Compound; Space group; System; Theory; Result
layered perovskite TiSr2O4; -; Ce_Sr, 1 in 10; SevenNet-0 (machine-learned potential); substitution energy E_sub -0.6 eV
Y4RuIr2; R-3m; (10-11) surface, 8.1 Å film; BLYP; DOS near E_F (about ±0.2 eV) 0.577 states/eV per atom